Measurements on LiCoO2 (R-3m) find a density of 5.1 g/cm³.
Q: What does r2SCANh give for layered lithium cobalt dioxide [R-3m]?
A: The calculated least direct gap is 3.49 eV and the density is 5.16 g/cm³.

Task: estimate the HSE06 result for orthorhombic HfSn₃O₈ [Pmmm].
Answer: calculated band gap 3.43 eV

Q: What does r2SCAN give for trigonal PtAu₃H [P3m1]?
A: The spin polarisation of the current, negative for the minority spin is 0.00 %, the lowest plasma frequency of any direction is 6.99 eV, the highest plasma frequency of any direction is 8.23 eV, the resistivity times mean free path is 9.4 10⁻¹⁶ Ω m², the resistivity times mean free path, along the best axis is 8.4 10⁻¹⁶ Ω m² and the resistivity times mean free path, along the worst axis is 12.5 10⁻¹⁶ Ω m².

Task: estimate the PBEsol result for the cubic DyPdAgZn(100) surface [F-43m].
Answer: work function 3.23 eV

Q: What does r2SCAN give for RbKCdSn [Pmmn] (gap: HSE06, wavelength: 589, thickness: 30)?
A: The calculated Kane energy of the transition across the least direct gap is 0.00 eV.

Task: estimate the r2SCAN+rVV10 result for the (110) surface of Hf2Au3 [I4/mmm].
Answer: surface energy 1.70 J/m2

Q: What does r2SCAN+U give for monoclinic Pb₃Cu₈ZnO₈ [P2/c]?
A: The shear modulus is 20 GPa and the Young's modulus is 54 GPa.

Task: estimate the r2SCAN result for orthorhombic CrAlGe [Fdd2].
Answer: volume 14.7 Å³/atom

Q: What does HSE06 give for orthorhombic SrIrO₃ [Cmcm]?
A: The net moment is 0.00 μB/atom.

Task: estimate the an optimally tuned hybrid (PBE-based) result for wurtzite aluminum monophosphide.
Answer: calculated excess of the least direct gap over the band gap, by the optimally tuned hybrid 0.55 eV, tuned share of exact exchange at short range 28.6 % and spread of the Wannier function that it's tuned on 2.76 Å²

Q: What does r2SCAN give for monoclinic LiAgIn₂Te₄ [Pc]?
A: The bulk modulus is 32 GPa.

Q: What does r2SCAN give for trigonal LiInSeS [P3m1]?
A: The net moment is 0.00 μB/atom.

Task: estimate the r2SCAN+rVV10 result for trigonal ordered Mg₀.₅Cd₀.₅S [P3m1].
Answer: net moment 0.00 μB/atom

Task: estimate the r2SCAN+rVV10 result for triclinic Cs₄Fe₃AuAl₃H₁₈ [P-1].
Answer: volume 15.4 Å³/atom

Q: What does r2SCAN+U give for Li2VO2 [P-3m1]?
A: The energy of formation is -2.07 eV/atom.

Task: estimate the r2SCAN result for monoclinic TlCuHfS₃ [P2₁/m].
Answer: density 6.70 g/cm³, energy above competing phases 10 meV/atom and cohesive energy 4.70 eV/atom

Task: estimate the r2SCAN result for tetragonal LiCu₂VSe₄ [P-42m].
Answer: electronic permittivity by r2SCAN 5.93

Task: estimate the Boltzmann equation in r2SCAN+rVV10 result for tetragonal ordered Mg₀.₂₅Hg₀.₂₅Zn₀.₅Se [I-42m].
Answer: share of the lattice thermal conductivity that is tunnelling between modes at 300 K by the Boltzmann equation in r2SCAN 4.46 %, ratio of the best direction's lattice thermal conductivity to the worst's at 300 K by the Boltzmann equation in r2SCAN 1.31, lattice thermal conductivity in its worst direction at 300 K by the Boltzmann equation in r2SCAN 1.97 W/(m K), mean width of the phonons, as a share of their frequency, at 300 K by the Boltzmann equation in r2SCAN 2.30 % and mean lattice thermal conductivity at 300 K by the Boltzmann equation in r2SCAN 2.38 W/(m K)

Q: What does r2SCAN+rVV10 give for the tetragonal CdZn₂As₂(112) surface [P4₂/nmc]?
A: The surface energy is 0.61 J/m2.

Task: estimate the r2SCAN+rVV10 result for the (11-20) surface of LiVO3 [R3c].
Answer: surface energy 1.05 J/m2

Q: What does r2SCAN+rVV10 give for monoclinic K₄Hf₂(O₂)F₁₀ [C2/m]?
A: The net moment is 0.00 μB/atom.

Task: estimate the r2SCAN result for Ag3Ge [Pmmn].
Answer: density 9.46 g/cm³, energy above competing phases 126 meV/atom, cohesive energy 2.99 eV/atom and states at Fermi level 0.28 per eV per atom

Q: What does r2SCAN give for HgAsP [I212121]?
A: The density is 7.01 g/cm³, the energy above competing phases is 48 meV/atom, the cohesive energy is 2.19 eV/atom and the states at Fermi level is 0.09 per eV per atom.

Task: estimate the r2SCAN+rVV10 result for tetragonal MgAl₂Te₄ [I-42m].
Answer: energy of formation -0.67 eV/atom